Calculated properties

| Crystal | Case | Theory | Remark | Segregation energy from substitutional solution in bulk tungsten (negative when the solute is bound) [eV] |
|---|---|---|---|---|
| Cl segregated at the Σ5 (310)[001] symmetric tilt grain boundary in bcc W | replacing W at the most compressed boundary site, coverage of one solute atom per 0.79 nm² | r2SCAN | this method missed its lab check | -0.61 |